DFT results

Formula & Space group & System & Functional & Result \\
\hline
Ca2 S3 Y1 & #164 & - & DFT (r2SCAN) & reflectance contrast between polarisations at 633 nm 28 points; mean imaginary relative permittivity ε″ due to interband transitions in the 800–2500 nm range 5.4; average C_abs/V of a small sphere in water (λ = 700–1350 nm) 31.0 μm² per μm³; average C_abs/V of a small sphere in water (λ = 400–700 nm) 8.1 μm² per μm³ \\
Cs2Rb4O & I41/acd & wavelength: 633, thickness: 10 & DFT-PBEsol & reflectance contrast between polarisations at 633 nm 10 points; average C_abs/V of a small sphere in water (λ = 400–700 nm) 16.2 μm² per μm³; average C_abs/V of a small sphere in water (λ = 700–1350 nm) 56.5 μm² per μm³; mean imaginary relative permittivity ε″ due to interband transitions in the 800–2500 nm range 6.0 \\
CaSc2Se3 & P-3m1 & - & DFT (r2SCAN) & reflectance contrast between polarisations at 633 nm 34 points; mean imaginary relative permittivity ε″ due to interband transitions in the 800–2500 nm range 13.1; average C_abs/V of a small sphere in water (λ = 700–1350 nm) 18.5 μm² per μm³; average C_abs/V of a small sphere in water (λ = 400–700 nm) 20.8 μm² per μm³ \\
C1 O3 Sc4 & #221 & - & DFT (r2SCAN) & reflectance contrast between polarisations at 633 nm 0 points; mean imaginary relative permittivity ε″ due to interband transitions in the 800–2500 nm range 11.1; average C_abs/V of a small sphere in water (λ = 700–1350 nm) 12.7 μm² per μm³; average C_abs/V of a small sphere in water (λ = 400–700 nm) 35.6 μm² per μm³ \\
LaCI & C2/m & - & DFT (r2SCAN) & reflectance contrast between polarisations at 633 nm 34 points; mean imaginary relative permittivity ε″ due to interband transitions in the 800–2500 nm range 8.0; average C_abs/V of a small sphere in water (λ = 700–1350 nm) 19.7 μm² per μm³; average C_abs/V of a small sphere in water (λ = 400–700 nm) 10.9 μm² per μm³ \\
NH4Ga4F12 & P3m1 & wavelength: 633, thickness: 10 & DFT (r2SCAN) & reflectance contrast between polarisations at 633 nm 28 points; average C_abs/V of a small sphere in water (λ = 400–700 nm) 2.0 μm² per μm³; average C_abs/V of a small sphere in water (λ = 700–1350 nm) 43.3 μm² per μm³; mean imaginary relative permittivity ε″ due to interband transitions in the 800–2500 nm range 4.2 \\
Br2 Na7 S1 & #123 & - & r²SCAN+rVV10 & reflectance contrast between polarisations at 633 nm 1 points \\
NaCaTa2O6 & Pmn21 & - & DFT (r2SCAN) & reflectance contrast between polarisations at 633 nm 4 points; mean imaginary relative permittivity ε″ due to interband transitions in the 800–2500 nm range 0.6; average C_abs/V of a small sphere in water (λ = 700–1350 nm) 41.8 μm² per μm³; average C_abs/V of a small sphere in water (λ = 400–700 nm) 2.8 μm² per μm³ \\
Ac1 O3 Ti1 & #140 & - & DFT (r2SCAN) & reflectance contrast between polarisations at 633 nm 23 points \\
In3 O6 Sn1 & #146 & - & r²SCAN+rVV10 & reflectance contrast between polarisations at 633 nm 2 points; mean imaginary relative permittivity ε″ due to interband transitions in the 800–2500 nm range 0.8; average C_abs/V of a small sphere in water (λ = 700–1350 nm) 38.5 μm² per μm³; average C_abs/V of a small sphere in water (λ = 400–700 nm) 2.9 μm² per μm³ \\
Ag6 Ge2 Ni1 O6 & #162 & - & DFT (r2SCAN) & reflectance contrast between polarisations at 633 nm 50 points; mean imaginary relative permittivity ε″ due to interband transitions in the 800–2500 nm range 0.1; average C_abs/V of a small sphere in water (λ = 700–1350 nm) 7.8 μm² per μm³; average C_abs/V of a small sphere in water (λ = 400–700 nm) 30.6 μm² per μm³ \\
NaMo3O8 & Amm2 & - & DFT (r2SCAN) & reflectance contrast between polarisations at 633 nm 41 points; mean imaginary relative permittivity ε″ due to interband transitions in the 800–2500 nm range 13.7; average C_abs/V of a small sphere in water (λ = 700–1350 nm) 9.6 μm² per μm³; average C_abs/V of a small sphere in water (λ = 400–700 nm) 34.4 μm² per μm³ \\